HSE06 gives a P-on-Ge substitution in GeAs₂Te₄ [R3̄m, #166] (1 in every 4 substituted) a calculated largest spacing between adjacent energy levels near the Fermi level of 0.277 eV and a calculated energy separation between the highest filled and lowest empty states of 0.000 eV.

HSE06 gives the neutral Ti self-interstitial in TiSi₇C₈ [Cm, #8] (64-atom host supercell) a calculated largest spacing between adjacent energy levels near the Fermi level of 1.743 eV and a calculated energy separation between the highest filled and lowest empty states of 0.640 eV.